Calculated properties

1. Rh(CH<sub>2</sub>CHCH<sub>2</sub>)<sub>3</sub>(g) + 18 H<sub>2</sub>O(g) → Rh(s) + 9 CO<sub>2</sub>(g) + (51/2) H<sub>2</sub>(g): rev-vdW-DF2 (remark: this method missed its lab check, putting depositions too far uphill) reaction energy (electronic) 7.41 eV, Δ<sub>r</sub>G at 200 °C, p<sub>i</sub> = 1 bar for every gas -4.92 eV, Δ<sub>r</sub>G at 300 °C, p<sub>i</sub> = 1 bar for every gas -6.55 eV, Δ<sub>r</sub>G at 400 °C, p<sub>i</sub> = 1 bar for every gas -8.26 eV
2. reaction 2 NiCp2(g) + 1/2 Si2Cl6(g) + 7/2 H2(g) → Ni2Si(s) + 4 CpH(g) + 3 HCl(g): r2SCAN+rVV10//rev-vdW-DF2 (remark: this method missed its lab check, putting depositions too far uphill) reaction energy (electronic) -0.41 eV, Δ<sub>r</sub>G at 200 °C, p<sub>i</sub> = 1 bar for every gas -1.11 eV, Δ<sub>r</sub>G at 300 °C, p<sub>i</sub> = 1 bar for every gas -1.32 eV, Δ<sub>r</sub>G at 400 °C, p<sub>i</sub> = 1 bar for every gas -1.50 eV
3. deposition of TiSi<sub>2</sub>(s) from Ti(C<sub>6</sub>H<sub>6</sub>)<sub>2</sub>(g) and 2 SiH<sub>4</sub>(g), releasing 2 C<sub>6</sub>H<sub>6</sub>(g) and 4 H<sub>2</sub>(g): rev-vdW-DF2 (remark: this method missed its lab check, putting depositions too far uphill) reaction energy (electronic) -1.96 eV, Δ<sub>r</sub>G at 200 °C, p<sub>i</sub> = 1 bar for every gas -3.64 eV, Δ<sub>r</sub>G at 300 °C, p<sub>i</sub> = 1 bar for every gas -3.96 eV, Δ<sub>r</sub>G at 400 °C, p<sub>i</sub> = 1 bar for every gas -4.30 eV
4. reaction Ti(N(CH3)2)4(g) + 1/2 [Al(N(CH3)2)3]2(g) + 1/2 H2(g) → TiAl(s) + 4 HN(CH3)2(g) + 3 CH3NCH2(g): rev-vdW-DF2 (remark: this method missed its lab check, putting depositions too far uphill) reaction energy (electronic) 6.23 eV, Δ<sub>r</sub>G at 200 °C, p<sub>i</sub> = 1 bar for every gas 2.18 eV, Δ<sub>r</sub>G at 300 °C, p<sub>i</sub> = 1 bar for every gas 1.38 eV, Δ<sub>r</sub>G at 400 °C, p<sub>i</sub> = 1 bar for every gas 0.59 eV
5. reaction 13/2 RhSi(s) + Rh(acac)(CO)2(g) → 3/2 Rh5Si3(s) + 2 SiO2(s) + 21/4 C(s) + 7/4 CH4(g), acac: acetylacetonate: optB88-vdW//rev-vdW-DF2 (remark: this method missed its lab check, putting depositions too far uphill) reaction energy (electronic) -11.12 eV, Δ<sub>r</sub>G at 200 °C, p<sub>i</sub> = 1 bar for every gas -10.94 eV, Δ<sub>r</sub>G at 300 °C, p<sub>i</sub> = 1 bar for every gas -10.90 eV, Δ<sub>r</sub>G at 400 °C, p<sub>i</sub> = 1 bar for every gas -10.84 eV
6. reaction 31 Mo(s) + Mo(PhEt)2(g) → 16 Mo2C(s) + 10 H2(g), PhEt: ethylbenzene: RPBE//rev-vdW-DF2 (remark: this method missed its lab check, putting depositions too far uphill) reaction energy (electronic) -4.61 eV, Δ<sub>r</sub>G at 200 °C, p<sub>i</sub> = 1 bar for every gas -12.21 eV, Δ<sub>r</sub>G at 300 °C, p<sub>i</sub> = 1 bar for every gas -13.25 eV, Δ<sub>r</sub>G at 400 °C, p<sub>i</sub> = 1 bar for every gas -14.34 eV
7. reaction Ru(cymene)(chd)(g) + 16 NH3(g) → Ru(s) + 16 HCN(g) + 27 H2(g), chd: 1,3-cyclohexadiene, cymene: p-cymene: optB88-vdW//rev-vdW-DF2 (remark: this method missed its lab check, putting depositions too far uphill) reaction energy (electronic) 33.72 eV, Δ<sub>r</sub>G at 200 °C, p<sub>i</sub> = 1 bar for every gas 10.64 eV, Δ<sub>r</sub>G at 300 °C, p<sub>i</sub> = 1 bar for every gas 7.14 eV, Δ<sub>r</sub>G at 400 °C, p<sub>i</sub> = 1 bar for every gas 3.57 eV
8. the reaction Co(CO)3(NO)(g) + Al(CH3)3(g) → CoAl(s) + HCN(g) + 4 CO(g) + 5/2 H2(g) + CH3(g): optB88-vdW//rev-vdW-DF2 (remark: this method missed its lab check, putting depositions too far uphill) reaction energy (electronic) 4.75 eV, Δ<sub>r</sub>G at 200 °C, p<sub>i</sub> = 1 bar for every gas 0.11 eV, Δ<sub>r</sub>G at 300 °C, p<sub>i</sub> = 1 bar for every gas -0.70 eV, Δ<sub>r</sub>G at 400 °C, p<sub>i</sub> = 1 bar for every gas -1.51 eV